First-principles data

| crystal | case | method | Zr-site substitutional solution enthalpy of Tc [eV] | solution energy of Tc on the Zr site at saturation [eV] | misfit volume of substitutional technetium on the zirconium sublattice [Å³] |
|---|---|---|---|---|---|
| AlB2-type ZrB2 | dilute Tc solute | DFT-r2SCAN | 0.42 | 1.84 | -5.8 |